First-principles data

At the HSE06+D3(BJ) level, the As_S defect (site 2 of 3) in trigonal Hf3Ta2S3Se7 (#156) (1 in 9) (remark: doubtful: it includes the strain energy of another functional's geometry) shows a substitution energy E_sub of 2.80 eV.

At the r²SCAN level, the P_O defect (3-fold site) in rhombohedral MgNi4O8 (#166) (1 in 16) (remark: not the ground state) shows a substitution energy E_sub of 2.59 eV.

At the r²SCAN+SOC level, Ti substituting for Y in YCo2Ga2 (Cmme) (1 in 6) (remark: doubtful: it includes the strain energy of another functional's geometry) shows a substitution energy E_sub of 1.69 eV.

According to HSE06, the Pb_Si defect in hexagonal CaAl2Si2 (#194) (1 in 12) has a substitution energy E_sub of 0.79 eV.

According to r²SCAN, Ti-site vanadium in tetragonal ScTi2Fe3 (#123) (1 in 8) has a substitution energy E_sub of 0.13 eV.

At the mBEEF level, the Ga_Si defect (6-fold site) in trigonal Ti2MoC2Si (#156) (1 in 8) (remark: doubtful: it includes the strain energy of another functional's geometry) shows a substitution energy E_sub of -0.24 eV.

According to PET-OMAD-S (machine-learned potential), Bi substituting for Te (site 1 of 2) in SnPtS3Te (Cm) (1 in 4) (remark: doubtful: it includes the strain energy of another functional's geometry) has a substitution energy E_sub of 0.17 eV.

At the HSE06 level, the Sb_Te defect (next to 2 Ba and 2 La) in orthorhombic BaLa2Te4 (#63) (1 in 16) shows a substitution energy E_sub of 2.35 eV.

At the PBEsol level, the Ni_Co defect in monoclinic RuCo2PtAl4 (#12) (1 in 8) shows a substitution energy E_sub of -0.07 eV.

At the PBEsol level, the Cl_S defect in rhombohedral In5Te2Se2S (#160) (1 in 4) (remark: doubtful) shows a substitution energy E_sub of -0.21 eV.

At the MACE-MPA-0 (machine-learned potential) level, the Ga_Si defect (next to 1 C) in orthorhombic Si6CGe5 (#21) (1 in 12) shows a substitution energy E_sub of -0.10 eV.

According to r²SCAN, the Ga_Hg defect (next to 2 Se and 2 Te) in orthorhombic MgHg3Se2Te2 (#25) (1 in 12) has a substitution energy E_sub of -0.19 eV.

According to PET-OMat-S (machine-learned potential), Ta substituting for Mg in MgCu2SiS4 (Pmn21) (1 in 4) has a substitution energy E_sub of 4.02 eV.

According to r²SCAN+D3(BJ), the Cd_Ga defect (site 3 of 7) in trigonal Ga7AlTe2Se6 (#156) (1 in 28) has a substitution energy E_sub of 1.01 eV.

At the PET-MAD-S 1.6 (machine-learned potential) level, the Cd_Ga defect (site 4 of 4) in triclinic Ga2AsSb (#1) (1 in 16) shows a substitution energy E_sub of 0.71 eV.

According to r²SCAN+rVV10, Sb substituting for Zn in Sr2ZnTeO6 (C2/m) (1 in 4) has a substitution energy E_sub of 3.64 eV.

At the PBEsol level, the N_O defect in tetragonal Sr2ZrAlO6 (#139) (1 in 18) shows a substitution energy E_sub of 5.00 eV.

At the HSE06 level, the Sn_Si defect in tetragonal LaScRhSi2 (#119) (1 in 10) shows a substitution energy E_sub of 0.58 eV.

At the PET-OMAD-S (machine-learned potential) level, Na substituting for Nb in C15 NbCr2 (Fd-3m) (1 in 8) shows a substitution energy E_sub of 3.51 eV.

At the PET-OMat-S (machine-learned potential) level, the Ga_Al defect in cubic Sc6Al2CO (#225) (1 in 8) shows a substitution energy E_sub of -0.35 eV.

At the PBEsol level, Zn substituting for Ga in KGaSb4 (Pnma) (1 in 8) shows a substitution energy E_sub of 0.65 eV.

According to r²SCAN+D3(BJ), the W_Zr defect (site 2 of 2) in monoclinic Hf4Zr3N8 (#12) (1 in 6) (remark: doubtful: it includes the strain energy of another functional's geometry) has a substitution energy E_sub of 4.08 eV.

At the r²SCAN+rVV10 level, the Se_Zn defect in ZnAl2O4 spinel (#227) (1 in 4) shows a substitution energy E_sub of 6.26 eV.

According to PBEsol, the Ag_Cu defect in rhombohedral KNa2Cu3P2 (#166) (1 in 12) has a substitution energy E_sub of 0.14 eV.

According to PET-OMat-S+D3(BJ) (machine-learned potential), the Sb_Te defect in trigonal Sr2TeI2 (#164) (1 in 7) has a substitution energy E_sub of 2.13 eV.

According to AM05, P substituting for As in KZnAs (P-6m2) (1 in 12) (remark: doubtful: it includes the strain energy of another functional's geometry) has a substitution energy E_sub of 0.01 eV.

According to r²SCAN+SOC, the Au_Pt defect in cubic LiLaPtSn (#216) (1 in 8) has a substitution energy E_sub of 1.04 eV.

At the PBEsol level, B substituting for Al (site 3 of 3) in GaAl5P6 (P-4m2) (1 in 20) shows a substitution energy E_sub of 1.57 eV.

At the WC level, the Li_Hg defect (site 6 of 7) in monoclinic Hg7Se3Te4 (#8) (1 in 21) (remark: doubtful: it includes the strain energy of another functional's geometry) shows a substitution energy E_sub of -0.94 eV.

According to PET-OMAD-S (machine-learned potential), the Ca_Ag defect in tetragonal LaAgOSe (#129) (1 in 8) (remark: doubtful: it relaxed to a cell whose proportions differ from the given one's by over 8%) has a substitution energy E_sub of -2.01 eV.

At the r²SCAN+rVV10 level, the In_Ni defect in CuAl2-type Ta2Ni (1 in 8) shows a substitution energy E_sub of 2.20 eV.

At the r²SCAN+rVV10 level, the Pt_Au defect in hexagonal Ti3Ni2Au3 (#189) (1 in 9) shows a substitution energy E_sub of -0.93 eV.